Calculated properties

Crystal, Space group, Case, Functional, Remark, Result
AlMnSi, "I4mm, #107", missing Si atom (VSi), r²SCAN with HSE06 band edges, further charges may be stable, charge-state transition level (4-/3-) referenced to the VBM 1.29 eV; charge-state transition level (4-/3-) under the CBM 0.75 eV
Bi3SbO7, P-1, "Sb on Bi's site, site 2i at 0.26 0.5 0.88", hybrid DFT (HSE06), further charges may be stable, charge-state transition level (0/2+) referenced to the VBM 1.16 eV; charge-state transition level (0/2+) under the CBM 2.37 eV
ZrSc2O, "Cmmm, #65", "(010)-oriented surface, Sc termination above ZrO", DFT (r2SCAN), -, work function Φ 3.41 eV
C14H10Cl4Fe2N8, "P2_1/c, #14", -, r²SCAN+rVV10, -, monolayer thickness t (top to bottom atomic plane) 14.71 Å; interlayer spacing in the crystal 14.33 Å; closest atomic contact between neighboring layers 2.30 Å
ZnCdS2, "Pmc2_1, #26", "(010)-oriented surface, S termination above Zn", DFT (r2SCAN), -, perpendicular relaxation of the outermost sulfur atoms away from the slab's central plane 0.14 Å
GaInAg2O4, "P-3m1, #164", missing Ga atom (VGa), r²SCAN with HSE06 band edges, further charges may be stable, zero-phonon line energy E_ZPL for capture of an electron by the defect with charge -2 0.47 eV; relaxation energy for electron capture in charge state -2 0.43 eV; mean phonon energy ħω for electron capture at q = -2 47 meV; lower limit of the Huang-Rhys parameter for electron capture at q = -2 9.2; classical ΔE_b for nonradiative electron capture at charge -2 0.00 eV
Al2GaAs3, "Cc, #9", As-on-Ga antisite (AsGa), r²SCAN with HSE06 band edges, -, number of unpaired electrons in the +2 charge state 0.00; number of unpaired electrons in the +1 charge state 1; number of unpaired electrons in the 0 charge state 0.00; number of unpaired electrons in the -1 charge state 1
Rb2PtI6, Fm-3m, "(110) surface, ending in 2 I over Rb2PtI2, from the bulk band edges", hybrid DFT (HSE06), -, ionization potential (IP) 6.35 eV
Ni2TbB2, "C2/c, #15", "(101)-oriented surface, NiB termination above Tb", DFT (r2SCAN), -, perpendicular relaxation of the outermost boron atoms away from the slab's central plane -0.07 Å; perpendicular relaxation of the outermost nickel atoms away from the slab's central plane -0.10 Å
Y2ZnSe4, Fd-3m, Y on Zn's site, hybrid DFT (HSE06), -, charge-state transition level (0/+) referenced to the VBM 1.04 eV; charge-state transition level (0/+) under the CBM 0.01 eV
La6N3SeS2, "C2/m, #12", "(100)-oriented surface, La termination above NS and, on the other side, La termination above NSe", DFT (r2SCAN), -, averaged surface energy E_surf 0.61 J m⁻²; half the trace of the mean surface stress tensor (tensile positive) 1.5 N/m
BaCa2(CO3)2F2, Cmcm, O on F's site, r²SCAN with HSE06 band edges, further charges may be stable, number of unpaired electrons in the +1 charge state 0.00; number of unpaired electrons in the 0 charge state 1; number of unpaired electrons in the -1 charge state 0.00
BaB2F8, "C2/m, #12", "(001)-oriented surface, 2 F termination above B, from the bulk band edges", DFT (r2SCAN), -, ionization potential (IP) 10.32 eV
TiRuSi, Ima2, "(011) surface, ending in Si over Ti2Ru2", DFT (r2SCAN), -, work function Φ 4.28 eV
ZrHfO4, "Pc, #7", "Al substitutional on Zr complexed with a Ta substitutional on Hf (AlZr–TaHf), ordered alloy", hybrid DFT (HSE06), some electrons of Al_Zr–Ta_Hf(-3) may be the host's own, spin magnetic moment in the -3 charge state 1 μB
Ti2Ru3As2, R3m, "Si on As's site, site 3a at 0 0 0.25, in the growth that favours it most", r²SCAN with HSE06 band edges, -, formation energy E_f of the defect with charge 0 for a Fermi level at the top of the valence band 0.62 eV; formation energy E_f of the defect with charge -1 for a Fermi level at the top of the valence band 0.62 eV
CrNdOSe2, "C2/m, #12", "(100)-oriented surface, a half-occupied layer of Se termination above Se and 2 Cr", DFT (r2SCAN), -, work function Φ 4.96 eV
Pd5Sr6O15, "C2, #5", "S substitutional on O (SO), 2b site (0, 0.32, 0.5), in equilibrium with the compound's decomposition products", r²SCAN with HSE06 band edges, further charges may be stable, formation energy E_f of the defect with charge 0 for a Fermi level at the top of the valence band 8.54 eV
V0.233Mn0.767B, Cmcm, random alloy, DFT (r2SCAN), -, mean separation between nearest-neighbor vanadium and boron atoms 2.22 Å; mean separation between nearest-neighbor manganese and boron atoms 2.20 Å
zinc-blende GaAs, "F-43m, #216", Si substitutional on Ga complexed with a Zn substitutional on Ga (SiGa–ZnGa), hybrid DFT (HSE06), -, pair binding energy (positive means attraction) for Si_Ga^{+} + Zn_Ga^{-} -> (Si_Ga–Zn_Ga)^{0} 0.31 eV
HgCd4Se5, P3m1, "Se vacancy, site 1b at 1/3 2/3 0.17, in the growth that favours it most", r²SCAN+rVV10 with HSE06 band edges, further charges may be stable, defect formation energy with E_F halfway between the VBM and CBM 0.99 eV
double perovskite NbAlSr2O6, -, missing Nb atom (VNb), DD-RSH-CAM, -, charge-state transition level (2-/-) referenced to the VBM 2.54 eV; charge-state transition level (2-/-) under the CBM 3.19 eV; charge-state transition level (5-/2-) referenced to the VBM 2.66 eV; charge-state transition level (5-/2-) under the CBM 3.06 eV
ThSe2Br2, "C2/m, #12", -, r²SCAN+rVV10, -, E_f -1.60 eV atom⁻¹
Nb2O3, "R-3, #148", "(01-12)-oriented surface, NbO (out of NbO2) termination above O (out of NbO2) and NbO", DFT (r2SCAN), -, perpendicular relaxation of the outermost niobium atoms away from the slab's central plane -0.64 Å; perpendicular relaxation of the outermost oxygen atoms away from the slab's central plane -0.04 Å
Ga2CaAs2, "R-3m, #166", "Sn substitutional on As (SnAs), Δμ at the growth limit of lowest defect ΔH_f", r²SCAN with HSE06 band edges, -, formation energy E_f of the defect with charge 0 for a Fermi level at the top of the valence band 0.44 eV; formation energy E_f of the defect with charge -1 for a Fermi level at the top of the valence band 0.45 eV
Os4PrB4, "P4_2/n, #86", "(100)-oriented surface, a half-occupied layer of Pr termination above Os", DFT (r2SCAN), -, surface formation energy 2.46 J m⁻²
YRbS2, "R-3m, #166", "Cr substitutional on Y (CrY), Δμ at the growth limit of lowest defect ΔH_f", r²SCAN+rVV10 with HSE06 band edges, further charges may be stable, formation energy E_f of the defect with charge +4 for a Fermi level at the top of the valence band 1.29 eV; formation energy E_f of the defect with charge +3 for a Fermi level at the top of the valence band 0.58 eV; formation energy E_f of the defect with charge +2 for a Fermi level at the top of the valence band 0.37 eV; formation energy E_f of the defect with charge 0 for a Fermi level at the top of the valence band 0.77 eV; formation energy E_f of the defect with charge -1 for a Fermi level at the top of the valence band 3.37 eV; formation energy E_f of the defect with charge -2 for a Fermi level at the top of the valence band 6.95 eV
Sc0.246Y0.754N, Fm-3m, random alloy, hybrid DFT (HSE06), -, computed E_g (with SOC) 1.06 eV; computed minimum vertical gap between the valence and conduction bands 1.62 eV; computed band gap bowing parameter -0.13 eV
β-Si3N4, -, "P substitutional on N (PN), Wyck. 6h, x/a = 0.33, y/b = 0.3, z/c = 0.25", hybrid DFT (HSE06), -, charge-state transition level (0/+) referenced to the VBM 0.85 eV; charge-state transition level (0/+) under the CBM 4.92 eV; charge-state transition level (2-/0) referenced to the VBM 5.05 eV; charge-state transition level (2-/0) under the CBM 0.72 eV
FeMg2BaH8, "P-3m1, #164", "(10-11)-oriented surface, a half-occupied layer of Ba termination above 2 H, from the bulk band edges", hybrid DFT (HSE06), -, ionization potential (IP) 3.91 eV
Bi2La4S9, "Pnma, #62", "Zr substitutional on La (ZrLa), 4c site at fractional coordinates (0.05, 0.25, 0.24), growth optimized for forming this defect", r²SCAN+rVV10 with HSE06 band edges, -, formation energy E_f of the defect with charge +1 for a Fermi level at the top of the valence band 0.19 eV; formation energy E_f of the defect with charge -1 for a Fermi level at the top of the valence band 3.30 eV
NbHf4C4, "I4/m, #87", "(110)-oriented surface, a half-occupied layer of Nb termination above HfC", DFT (r2SCAN), -, average surface stress (f_xx + f_yy)/2 (positive in tension) 0.8 N/m